r²SCAN, with independent particles gives Y3CuH4 (space group P4/mmm) (gap: HSE06) an absorber thickness for OD = 3 at λ = 193 nm of 77 nm, an index of refraction of the film at 193 nm of 1.40 and an Im(ñ) of the film at 193 nm of 1.43.
hybrid DFT (HSE06) predicts that tetragonal Be5PoTe4 (space group I-4m2) has a theoretical direct gap E_g^dir of 2.59 eV.
the Bethe-Salpeter equation (on r²SCAN's bands) predicts that tetragonal yttrium pyrogermanate has a S_1 exciton binding energy (BSE) of 0.565 eV, an E(S_1) − E(T_1) of 152.5 meV, a first bright exciton's oscillator strength in its most strongly absorbed polarisation of 2.6 per nm³, a first bright exciton's total oscillator strength of 0.87 per nm³, an energy difference ΔE between the first non-dark singlet state and the lowest singlet state of 0.000 meV and an energy of the first bright exciton relative to the lowest singlet exciton of 0.000 meV.
r²SCAN+rVV10 predicts that rhombohedral Ge3Se2I2 (space group R-3m) has a bulk modulus B of 33 GPa.
In experiments on BeSe (F-43m), the band gap is 4.3 eV (adamantine, 300 K). hybrid DFT (HSE06) predicts that zinc-blende beryllium selenide (space group F-43m) has a theoretical band-gap energy of 3.47 eV.
G₀W₀@r²SCAN gives BaMg2P2 (space group P-3m1) a theoretical E_g (G0W0, target gap for shifting the spectrum) of 2.15 eV and a theoretical fundamental band gap from G₀W₀ of 2.15 eV.
DFT (r2SCAN) gives IrV3O8 (space group Imm2) a ΔH_f of -2.19 eV atom⁻¹.
DFT (r2SCAN) gives tetragonal Al8NiGe (space group P4/mmm) (spin-orbit: if heavy) a logarithmic average phonon frequency ω_log in r2SCAN, including any spin-orbit correction of 17.9 meV, a clean-limit λ_L (r2SCAN, SOC-corrected where applicable) of 33 nm, a clean-limit coherence length (r2SCAN, with any SOC correction) of 757 nm, a relative width of the superconducting gap distribution on the Fermi surface in r2SCAN, with any spin-orbit coupling correction of 64 % and a λ_ep⟨(ħω)²⟩ in r²SCAN, including any correction for spin–orbit coupling of 281 meV².